trigonal Zr$_{2}$TiSe$_{3}$Te$_{3}$ (space group P3m1), P substitutional on Se (site 3 of 3), substituted fraction x = 1/12
functional: HSE06+D3(BJ)
density of states N(E) averaged over approximately E$_{F}$ ± 0.4 eV: 0.157 states/eV per atom

KBa4Bi3O (space group Fmmm), Eu substituting for Ba, 1 in 16
functional: MACE-MPA-0 (machine-learned potential)
substitutional energy: 0.11 eV

monoclinic Ge$_{3}$Bi$_{10}$Se$_{2}$Te$_{21}$ (space group Cm), dopant pair: middle
functional: DFT-HSE06
theoretical largest energy gap near the Fermi level: 0.808 eV
theoretical highest occupied to lowest unoccupied eigenvalue gap: 0.808 eV

monoclinic NaSbSe$_{2}$ (space group C2/m)
functional: optB88-vdW
median energy of optical excitations: 2.960 eV

tetragonal CaPb$_{4}$Te$_{4}$Se (space group I4/m)
functional: DFT-PBEsol
E$_{form}$: -0.65 eV/atom

NaMnBi (space group P4/nmm), neutral H interstitial, 24-atom cell, from the pure elements
functional: MACE-MPA-0 (machine-learned potential)
ΔE$_{f}$: -0.11 eV

CeSF (space group P4/nmm), (100) surface, 13.6 Å film
functional: DFT-PBEsol
magnetic moment: 0.31 Bohr magnetons per atom

hexagonal Cu$_{5}$In(10$\bar{1}$0) (space group P$\bar{6}$2m), 11.9 Å thick layer
functional: DFT (LDA)
remark: doubtful: it includes the strain energy of another functional's geometry
E$_{surf}$: 2.20 J/m2